ZnHSe (space group C2/m) was studied in r2SCAN+rVV10, where its ΔE_f equals -0.45 eV per atom.
Within r²SCAN, K4AmF10 (space group C2/m) is found to have a ΔE_f of -2.90 eV per atom.
Within r²SCAN, MgRu2Si2 (space group P4/mbm) is found to have a ΔE_f of -0.54 eV per atom.
Ti2Ru5GaB2 (space group P4/mbm) was studied in r²SCAN, where its ΔE_f equals -0.63 eV per atom.
Within r2SCAN+rVV10, BaAs2S4 (space group P21/c) is found to have a ΔE_f of -0.90 eV per atom.
C12H8Cl2CoN4S2 (space group P-1) was studied in r2SCAN+rVV10, where its ΔE_f equals -0.01 eV per atom.
Within r2SCAN+rVV10, Rb3TlPu2Te6 (space group C2/m) is found to have a ΔE_f of -1.14 eV per atom.
Within r²SCAN, MgAg6Al5 (space group Cmmm) is found to have a ΔE_f of -0.02 eV per atom.